Task: estimate the PBEsol (partly with r2SCAN force constants) + T-matrix and Boltzmann transport result for Si replacing Ga (Si_Ga) in monoclinic gallium(III) oxide (q = +1 defects at 1x10^20 cm^-3 on fourfold (tetrahedral) Ga sites, ignoring scattering from mobile carriers) (remark: the same calculation in r2SCAN missed its lab check on dopants that give free carriers; the defect's scattering is probably a little low; the longest shear waves are probably too slow).
Answer: mean phonon-defect scattering rate from the force-constant change alone (1 THz) 0.13 ns⁻¹